beta-germanium nitride (P6_3/m); PET-OMat-S+D3(BJ) (machine-learned potential); volume 12.5 Å³/atom
In6P3As2Sb (P-4m2), +3% shear strain between [100] and [001]; SevenNet-l3i5 (machine-learned potential); energy relative to the unstrained cell 2.364 meV/atom; shear stress 0.868 GPa
VN (vanadium nitride) (P-6m2), on the lattice of TaN; PBE (remark: doubtful); density of states within about 0.2 eV of the Fermi level 0.194 states/eV per atom
Li2SnCl6 (Fm-3m); PBEsol; energy of formation -1.20 eV/atom
CoAuTe4 (P2_1/c); PET-OMat-S (machine-learned potential); shear modulus (Hill average) 19.11 GPa; Young's modulus (Hill average) 52.10 GPa; Poisson's ratio (Hill average) 0.363; longitudinal speed of sound in a polycrystal 3.198 km/s; transverse speed of sound in a polycrystal 1.482 km/s; elastic Debye temperature 171.4 K
WMoSeTe3 (P3m1), at 2 GPa; LDA; volume 22.0 Å³/atom
FeCo3 (Pmmm); PET-OMat-S (machine-learned potential); energy of formation 0.02 eV/atom
Eu2SeTe (R-3m), +1.6% biaxial strain in the (0001) plane, other dimensions held; PBE (remark: doubtful); density of states within about 0.2 eV of the Fermi level 0.599 states/eV per atom; spin polarisation near the Fermi level 87.73 %
TiSi2O6 (C222), +3% shear strain between [001] and [100]; rigid-ion Morse (force field); energy relative to the unstrained cell 0.681 meV/atom; shear stress 0.527 GPa
IrO2 (iridium oxide) (P4_2/mnm); PBEsol; density of states within about 0.2 eV of the Fermi level 0.468 states/eV per atom; shear modulus (Hill average) 104.7 GPa; Young's modulus (Hill average) 281.2 GPa; elastic constant C11 334.4 GPa; elastic constant C12 280.6 GPa; elastic constant C13 217.1 GPa
AlInN2 (P-4m2), on the lattice of ScInN2; revPBE; calculated smallest direct gap 0.381 eV; vs observed: Al0.5In0.5N (alloy, wurtzite, P63mc): optical gap 2.56 eV (film, sputtered on sapphire, degenerate n-type 10^20-10^21 cm-3, Burstein-Moss shifted)
Mg2SSe (P3m1), +2% uniaxial strain along [0001]; PBE0@PBE; calculated band gap 4.39 eV
GeSi3O8 (C2/m), +1% biaxial strain in the (100) plane; rigid-ion Morse (force field); volume 8.7 Å³/atom
Cs2HfS3 (P2_1/m); PBEsol; mean electron mass 0.70 m_e
MnS (I-4m2), -1.5% biaxial strain in the (001) plane; PET-OMat-S (machine-learned potential) (remark: doubtful); energy relative to the unstrained cell 1.467 meV/atom; mean in-plane stress, positive in tension -0.696 GPa
w-boron nitride (P6_3mc); PBEsol; shear modulus (Hill average) 389.5 GPa; Young's modulus (Hill average) 875.0 GPa; elastic constant C11 951.1 GPa; elastic constant C12 139.9 GPa; elastic constant C13 62.18 GPa; vs observed: BN (cubic (c-BN), F-43m): shear modulus 405 GPa; BN (α, P63/mmc): Young's modulus 33.73 GPa (ceramic, 298 K, hot-pressed, perpendicular to pressing direction)
Ge2BiSb3S8 (R3m); rev-vdW-DF2; energy of formation -0.35 eV/atom
Pb2BiVO6 (P4/mmm); TPSS (remark: not the ground state); net moment 0.10 μB/atom
YScGaN3 (I4mm); PBEsol; mean electron mass 0.26 m_e
γ-indium monoselenide (R3m), +2.25% uniaxial strain along [11-20]; PBE+D3(BJ); volume 29.6 Å³/atom
MgZnSe2 (R3m); LDA; lattice constant a 4.029 Å; lattice constant c 19.90 Å; density 4.409 g/cm³; mean distance to the nearest neighbour 2.440 Å
W2SSeTe2 (P3m1), -1.5% biaxial strain in the (0001) plane; LDA; hole mass (harmonic mean over directions) 1.035 m_e; energy relative to the unstrained cell 6.832 meV/atom; mean in-plane stress, positive in tension -3.506 GPa
Pt2Ge (P63/mmc), at 3 GPa; revPBE; density of states within about 0.2 eV of the Fermi level 0.554 states/eV per atom
SnPb3O4 (I4mm), -2.4% biaxial strain in the (001) plane; GW (G0W0 from PBE); calculated band gap 1.14 eV